Computed values

Cr substituting for In in hexagonal InGaO3 in P63/mmc (1 in 6) was studied in DFT (PBEsol), where its lattice constant a equals 3.299 Å, its lattice constant c equals 11.97 Å, its mean distance from the doped site to its 6 nearest neighbours equals 2.021 Å and its change in volume per atom equals -2.313 %.
Gold at the zinc position in tetragonal As4 In2 Sn1 Zn1 in I4̄2m (sublattice concentration 1/4) was studied in r2SCAN meta-GGA, where its lattice constant a equals 5.979 Å, its lattice constant c equals 12.11 Å, its mean distance from the doped site to its 4 nearest neighbours equals 2.527 Å and its change in volume per atom equals 0.685 %.
Within r2SCAN meta-GGA, manganese at the cobalt position (next to 2 Co, 4 Cr and 6 Hf) in orthorhombic Co1 Cr1 Hf1 in Amm2 (sublattice concentration 1/12) is found to have a lattice constant a of 8.193 Å, a lattice constant b of 4.944 Å, a lattice constant c of 8.223 Å, a mean distance from the doped site to its 12 nearest neighbours of 2.670 Å and a change in volume per atom of 0.181 %.
rhombohedral In2 Mg1 O6 Sn1 in R3 was studied in r2SCAN meta-GGA, where its lattice constant a equals 5.387 Å and its lattice constant c equals 14.31 Å.
SrZnGa in P63/mmc was studied in r2SCAN meta-GGA, where its lattice constant a equals 4.440 Å, its lattice constant c equals 8.872 Å, its density equals 4.883 g/cm³, its mean distance to the nearest neighbour equals 2.839 Å and its shortest distance between two atoms equals 2.564 Å.
Within DFT (PBEsol), rhombohedral La2 Na1 O6 Ta1 in R3 is found to have a lattice constant a of 5.826 Å and a lattice constant c of 14.32 Å.
Within r2SCAN meta-GGA, platinum at the iridium position (14-fold site) in tetragonal Al4 Ir2 Ni1 Ru1 in P4mm (sublattice concentration 1/8) is found to have a lattice constant a of 2.990 Å, a lattice constant c of 11.65 Å, a mean distance from the doped site to its 14 nearest neighbours of 2.767 Å and a change in volume per atom of 0.452 %.
monoclinic Hf5 N6 Y1 in C2/m was studied in r2SCAN meta-GGA, where its lattice constant a equals 5.604 Å, its lattice constant b equals 9.701 Å and its lattice constant c equals 5.613 Å.
Within HSE06 hybrid DFT, Sr3CaHf4O12 in Pm is found to have a lattice constant a of 5.715 Å, a lattice constant b of 8.123 Å and a lattice constant c of 5.786 Å.
Bromine at the selenium position (site 2 of 6) in monoclinic As3 Bi1 Se6 in P2₁/m (sublattice concentration 1/24) was studied in r2SCAN meta-GGA, where its lattice constant a equals 11.94 Å, its lattice constant b equals 3.910 Å, its lattice constant c equals 12.21 Å, its mean distance from the doped site to its 3 nearest neighbours equals 2.930 Å and its change in volume per atom equals 0.164 %.
Within r2SCAN meta-GGA, calcium at the barium position in cubic Ag1 Ba1 Si1 in P2₁3 (sublattice concentration 1/8) is found to have a lattice constant a of 6.867 Å, a mean distance from the doped site to its 20 nearest neighbours of 3.845 Å and a change in volume per atom of -1.680 %.
Within r2SCAN meta-GGA, aluminum at the silicon position (site 4 of 5) in tetragonal ordered WGe₀.₂₅Si₁.₇₅ in P4mm (sublattice concentration 1/28) is found to have a lattice constant a of 4.561 Å, a lattice constant c of 7.879 Å, a mean distance from the doped site to its 10 nearest neighbours of 2.659 Å and a change in volume per atom of 0.282 %.
Iridium at the germanium position in A15 triniobium germanide (Ir doping level: 25%) was studied in r2SCAN meta-GGA, where its lattice constant a equals 5.143 Å, its mean distance from the doped site to its 12 nearest neighbours equals 2.898 Å and its change in volume per atom equals -0.228 %.
Within r2SCAN meta-GGA, trigonal Hf1 N6 Ti1 Zr4 in P3m1 is found to have a lattice constant a of 3.202 Å and a lattice constant c of 15.64 Å.
cinnabar cadmium(II) telluride was studied in DFT (PBEsol), where its lattice constant a equals 4.524 Å and its lattice constant c equals 10.26 Å.
Ir substituting for Rh (13-fold site) in YSc2Rh3 in P4/mmm (1 in 12) was studied in r2SCAN meta-GGA, where its lattice constant a equals 3.251 Å, its lattice constant c equals 10.01 Å, its mean distance from the doped site to its 13 nearest neighbours equals 3.003 Å and its change in volume per atom equals 0.026 %.
Within r2SCAN meta-GGA, tetragonal Nb2 Rh9 Sc1 in P4/mmm is found to have a lattice constant a of 3.878 Å and a lattice constant c of 11.63 Å.
Within DFT (PBEsol), tetragonal Sn2 Tm1 Zn1 in P4/nmm is found to have a lattice constant a of 4.358 Å, a lattice constant c of 9.386 Å, a density of 8.789 g/cm³, a mean distance to the nearest neighbour of 2.955 Å and a shortest distance between two atoms of 2.810 Å.
Within r2SCAN meta-GGA, copper at the zinc position (site 2 of 4) in trigonal ordered Cd₀.₅Zn₀.₅S₀.₃₇₅Se₀.₆₂₅ in P3m1 (sublattice concentration 1/12) is found to have a lattice constant a of 4.076 Å, a lattice constant c of 27.08 Å, a mean distance from the doped site to its 4 nearest neighbours of 2.434 Å and a change in volume per atom of -0.410 %.
Iron at the copper position (site 3 of 3) in tetragonal Cu3 Ti1 Zn4 in P4/mmm (sublattice concentration 1/12) was studied in DFT (PBEsol), where its lattice constant a equals 3.956 Å, its lattice constant c equals 6.655 Å, its mean distance from the doped site to its 12 nearest neighbours equals 2.623 Å and its change in volume per atom equals -0.033 %.
Within r2SCAN+rVV10, W2STe3 in P31m is found to have a lattice constant a of 5.955 Å and a lattice constant c of 27.66 Å.
Cu2CdGeSe2Te2 in P1 was studied in HSE06 hybrid DFT, where its lattice constant a equals 5.989 Å, its lattice constant b equals 6.003 Å, its lattice constant c equals 7.130 Å, its density equals 5.785 g/cm³, its mean distance to the nearest neighbour equals 2.495 Å and its mean distance from Ge to its 4 nearest neighbours equals 2.504 Å.
Within r2SCAN+D3(BJ), phosphorus at the sulfur position (next to 2 Ta and 1 Zr) in monoclinic S4 Ta1 Zr1 in P2/m (sublattice concentration 1/16) is found to have a lattice constant a of 5.840 Å, a lattice constant b of 3.506 Å, a lattice constant c of 6.111 Å, a mean distance from the doped site to its 3 nearest neighbours of 2.482 Å and a change in volume per atom of 0.121 %.
tetragonal Ge1 Pd9 Ti2 in P4/mmm was studied in r2SCAN meta-GGA, where its lattice constant a equals 3.891 Å and its lattice constant c equals 11.70 Å.
Within DFT (PBEsol), monoclinic ordered SnSe₀.₂₅Te₀.₇₅ in P2/c is found to have a lattice constant a of 7.593 Å, a lattice constant b of 8.766 Å, a lattice constant c of 7.603 Å, a density of 6.520 g/cm³, a mean distance to the nearest neighbour of 3.043 Å and a β of the conventional cell of 109.5 °.
Cl substituting for Te in Ge4Se3Te in Pmn21 (1 in 4) was studied in r2SCAN meta-GGA, where its lattice constant a equals 11.56 Å, its lattice constant b equals 5.833 Å, its lattice constant c equals 5.827 Å, its mean distance from the doped site to its 6 nearest neighbours equals 3.028 Å and its change in volume per atom equals -0.955 %.
Within r2SCAN meta-GGA, Zn substituting for Pt in PtPdNi2Ge4 in Pm (1 in 4) is found to have a lattice constant a of 5.533 Å, a lattice constant b of 3.540 Å, a lattice constant c of 6.060 Å, a mean distance from the doped site to its 10 nearest neighbours of 2.716 Å and a change in volume per atom of 0.362 %.
Within DFT (PBEsol), cubic Ir1 Mn1 Ta1 Ti1 in F4̄3m is found to have a lattice constant a of 6.125 Å, a density of 13.76 g/cm³, a mean distance to the nearest neighbour of 2.652 Å and a shortest distance between two atoms of 2.652 Å.
Within DFT (PBEsol), gallium at the sulfur position (site 2 of 3) in monoclinic V₅S₈ (pentavanadium octasulfide) in C2/m (Ga doping level: 12.5%) is found to have a lattice constant a of 11.15 Å, a lattice constant b of 6.365 Å, a lattice constant c of 7.932 Å and a change in volume per atom of -0.812 %.
Ti2Ga in Cmcm was studied in r2SCAN meta-GGA, where its lattice constant a equals 3.031 Å, its lattice constant b equals 13.97 Å and its lattice constant c equals 4.562 Å.
Al substituting for Hg (site 1 of 6) in Hg8SeTe7 in Pmm2 (12.5% Al) was studied in r2SCAN meta-GGA, where its lattice constant a equals 4.616 Å, its lattice constant b equals 9.191 Å, its lattice constant c equals 13.08 Å, its mean distance from the doped site to its 4 nearest neighbours equals 2.701 Å and its change in volume per atom equals -0.404 %.
Gold at the tin position in A15 V₃Sn (sublattice concentration 1/8) was studied in r2SCAN meta-GGA, where its lattice constant a equals 4.922 Å, its mean distance from the doped site to its 12 nearest neighbours equals 2.728 Å and its change in volume per atom equals -0.772 %.